Simulation summary

PET-OMat-S (machine-learned potential) gives Ag3TaSe4 (space group P-43m) an E_f of -0.45 eV/atom.